{"compound": "YScCuAg", "space_group": "P4mm", "system": "on the lattice of YScAuAg", "method": "r2SCAN meta-GGA", "mean nearest-neighbour (NN) spacing [Å]": 2.947, "mean bond length between the Cu site and its 13 nearest neighbours [Å]": 3.146}
{"compound": "zinc-blende InP", "space_group": "F-43m", "method": "HSE06 hybrid DFT", "calculated energy band gap [eV]": 1.39, "experiment": "band gap = 1.35 eV (cubic (-43m))"}
{"compound": "Au2Ag8InSb", "space_group": "C2/m", "system": "at 2.5 GPa", "method": "HSE06 hybrid DFT", "calculated energy band gap [eV]": 0.00}
{"compound": "lithium aluminum iodide", "space_group": "#82", "system": "under biaxial strain of -1% in the (100) plane", "method": "HSE06 hybrid DFT", "calculated min. direct gap [eV]": 4.955, "strain energy [meV per atom]": 0.272, "mean in-plane normal stress in the tension-positive convention [GPa]": -0.108}
{"compound": "silver tin antimonide (AgSnSb)", "space_group": "#156", "method": "WC", "calculated energy band gap [eV]": 0.00}
{"compound": "Ba3SrZn2As2Sb2", "space_group": "#6", "method": "HSE06 hybrid DFT", "V/N [Å³/atom]": 34.5}
{"compound": "Nb2Ta", "space_group": "C2/m", "system": "+1.5% uniaxial strain along [100], other dimensions held", "method": "MACE-MPA-0 (machine-learned potential)", "remark": "without LO-TO splitting", "ω_max(Γ) [cm^-1]": 177}
{"compound": "TiSnS2Se2", "space_group": "P-3m1", "method": "DFT-LDA", "V/N [Å³/atom]": 21.2}